DFT results

Crystal, Symmetry, Method, Result
caesium tetrafluoroaluminate (CsAlF4), "P-62m, hexagonal", HSE06, calculated E_gap 9.3 eV
PdAg2S, Cmcm, r2SCAN, 44 component of the elastic stiffness tensor in Voigt notation 20.6 GPa; 55 component of the elastic stiffness tensor in Voigt notation 8.8 GPa; 66 component of the elastic stiffness tensor in Voigt notation 12.9 GPa
K2Na4BiSb, "P-6m2, hexagonal", r2SCAN+rVV10, "calculated direct gap E_g,dir with spin-orbit coupling included 0.12 eV"
Cs2SeBr2F4, "I4/mmm, tetragonal", HSE06, calculated E_gap 2.3 eV
Ca2Ni4Ge3As, "P4mm, tetragonal", r2SCAN, reflectivity at 450 nm 45 %; reflectivity at 550 nm 37 %; reflectivity at 633 nm 38 %; reflectivity at 650 nm 40 %
BaIn2Sn2, I4/mmm, r2SCAN, number of electrons in occupied 5s states per Sn atom 1.5; Sn 5s-band center vs. E_F (occupied states) -7.07 eV; number of electrons in occupied 5p states per Sn atom 2.8; Sn 5p-band center vs. E_F (occupied states) -2.65 eV
Ca2AgScSe4, "P2/m, monoclinic", r2SCAN, bulk elastic modulus 61 GPa
SrCaNi, "P21/m, monoclinic", r2SCAN+rVV10, "plasma energy ħω_p 2.05 eV; r.m.s. Fermi speed 2.63 ×10⁵ m/s; product of resistivity and mean free path 35.6 ×10⁻¹⁶ Ω m²; ω_p,min 1.84 eV; largest intraband plasma frequency 2.19 eV; resistivity × MFP along the best axis 28.8 ×10⁻¹⁶ Ω m²"